First-principles data

According to r²SCAN, zirconium replacing zinc (Zr(Zn)) in zinc-blende ZnSe in F-43m (remark: the spin is unsure) has a number of unpaired electrons per defect of charge +2 of 0.0, a number of unpaired electrons per defect of charge +1 of 1, a number of unpaired electrons per defect of charge 0 of 2, a local magnetic moment on the Zr atom in charge state +1, within its PAW sphere of 0.66 Bohr magnetons and a local magnetic moment on the Zr atom in charge state 0, within its PAW sphere of 1.16 Bohr magnetons. According to r²SCAN, interstitial Ni in Pb2ZrTiO6 in R3m (remark: a lower state may be missing) has a number of unpaired electrons per defect of charge +4 of 0.0, a number of unpaired electrons per defect of charge +3 of 1, a number of unpaired electrons per defect of charge +2 of 0.0, a number of unpaired electrons per defect of charge +1 of 1, a number of unpaired electrons per defect of charge 0 of 0.0 and a local magnetic moment on the Ni atom in charge state +3, within its PAW sphere of 0.59 Bohr magnetons.